{"compound": "HfO2", "space_group": "Pca21", "system": "W on Hf's site, in its lowest form at each charge", "method": "HSE", "remark": "not checked against measurements", "lowest diagonal component of the elastic dipole tensor in its principal axes, for charge state +2 and a Fermi level at the valence band edge (positive if it swells the crystal) [eV]": -10.6, "intermediate principal component of the defect elastic dipole in charge state +2, Fermi energy at the valence-band maximum, positive for a defect that expands the host [eV]": -7.3, "largest eigenvalue of the defect force-dipole tensor at charge +2, with the Fermi level at the valence band edge (positive when the defect expands the lattice) [eV]": 1.1}
{"compound": "surface reaction Co(TMEDA)Cl2(ads) + Al(CH3)3(ads) → Co(TMEDA)Cl(ads) + Al(CH3)3Cl(ads) on CoAl(110) with Al/Co termination", "system": "tmeda: tetramethylethylenediamine", "method": "r²SCAN+rVV10//rev-vdW-DF2", "remark": "this method puts whole depositions too far uphill; the energy of spin polarization is rev-vdW-DF2's; the slab's lower magnetic state isn't used", "Δ_rE for separately adsorbed species [eV]": -0.18}
{"compound": "half-monolayer (2×1) phase of O in triply coordinated sites on Mo(110)", "system": "Cl atom (in Cl2HSi; bonded to Si; one of 2 alike) of reacted SiHCl3 (split into Cl2HSi (on O) and Cl (on Mo)), surface coverage 0.89 nm⁻²", "method": "r²SCAN ΔSCF on r²SCAN+rVV10 geometries", "remark": "not checked against measurements; other products may be lower", "Cl 2p3/2 binding energy plus the adsorbate-free surface's work function minus the 2p3/2 binding energy of Cl bonded to Si in gaseous SiHCl3 [eV]": -1.26, "Cl 2p3/2 initial-state shift vs. Si-bound Cl in SiHCl3(g), adsorbate-free surface work function added [eV]": 0.43, "final-state term of ΔBE(Cl 2p3/2) vs. Cl bonded to Si in gas-phase SiHCl3, after adding the work function Φ of the adsorbate-free surface [eV]": -1.69}
{"compound": "β-Si3N4(0001) (NH2: 6.0 nm⁻², NH: 6.0 nm⁻²)", "system": "band of the symmetric N-H stretch of hydrogen-bonded NH2 bonded to Si (one mode per cell) at the reacting site after the step N-H* + HfCp(NMe2)3 → N-Hf(C5H5)(NMe2)2* + HNMe2, computational cell 1.5 nm² in area", "method": "r²SCAN+rVV10", "remark": "not checked against measurements; the product may have lower forms", "IR intensity per cell with the field normal to the surface [km/mol]": 32}
{"compound": "AlHCl2/Cu(111) adsorption system", "method": "detailed balance with unit sticking on rev-vdW-DF2", "remark": "this method missed its lab check on binding energies", "lg(k_des/s⁻¹) at T = 200 °C": 1.8, "lg(k_des/s⁻¹) at T = 300 °C": 4.3, "lg(k_des/s⁻¹) at T = 400 °C": 6.0}
{"compound": "single F adatom on a freestanding 1T-HfSe2 monolayer", "method": "HSE", "stable charge state at midgap Fermi level [e]": -1, "upper end of the range of stable charges [e]": 0.00, "most negative stable charge state [e]": -1}
{"compound": "unpassivated Cu2O(111) surface", "system": "reaction Cu* + BCl3(g) → [1 B in Cu's place, with 2 Cl adsorbed]* + CuCl(g) at a top Cu atom (originally bonded to 1 O), periodic surface cell, 1.24 nm² in area", "method": "HSE06-D3(BJ)//r²SCAN+rVV10", "remark": "not checked against measurements; a state may be metastable; its electronic state is in doubt", "ΔE_conv [eV]": -1.61}
{"compound": "amorphous SiO2 with 4.1 OH per nm²", "system": "reaction MeSH → SMe* + H* (by S-H scission, opening one of the surface's Si-O bonds; MeSH = methanethiol), 1.45 nm² cell", "method": "r²SCAN+rVV10", "remark": "one patch of a glass that a learned potential made; the slab has a lower form", "net Bader charge of the reacting Si atom at the TS [e]": 3.25, "net Bader charge of the reacting O atom at the TS [e]": -1.56, "net Bader charge of the reacting S atom at the TS [e]": -0.57, "net Bader charge of the reacting H atom at the TS [e]": 0.47}
{"compound": "gaseous SiI(NMe2)3", "system": "name: tris(dimethylamino)iodosilane", "method": "ωB97M-V without VV10//ωB97X-D3(BJ)", "remark": "not checked against measurements", "orientationally averaged static electronic polarizability [Å^3]": 23.8}
{"compound": "amorphous In-Zn oxide (In:Zn = 1:3)", "system": "O atom (bonded to 1 In and 3 Zn; 2.75 Å from the defect) at an O vacancy holding one H (charge +1; as H on metal; the missing O was bonded to 1 In and 3 Zn; nearest metals In at 1.9 Å, Zn at 2.0 Å, Zn at 2.0 Å, Zn at 2.3 Å and Zn at 3.4 Å)", "method": "r²SCAN", "remark": "not checked against measurements; a learned potential made the glass; includes a lasting rearrangement of the glass; without the cell's charged background, about 0.2 eV higher per unit of positive charge; with the core hole its sign may differ", "initial-state chemical shift of the O 1s binding energy from its mean in the defect-free film [eV]": -0.16, "O 1s binding energy shift without final-state effects, relative to the same atom in the absence of the defect [eV]": -0.11}
{"compound": "an adatom of Se on free-standing monolayer 1T-PtSe2", "method": "HSE", "remark": "depends on the cell's size; a hybrid suits the metal reservoir poorly; not checked against measurements", "ΔH_f (neutral, Δμ_Se = 0, bulk Se reference) [eV]": 0.72, "E_f (q = 0, Pt-rich) [eV]": 1.50, "E_f (q = 0, Se-rich) [eV]": 0.72}
{"compound": "step in which adsorbed CH2CCHC and adsorbed O react to give adsorbed CHCCHC and adsorbed OH on Rh(111)", "method": "RPBE//rev-vdW-DF2", "ΔE‡ from the separately adsorbed reactants [eV]": 1.59}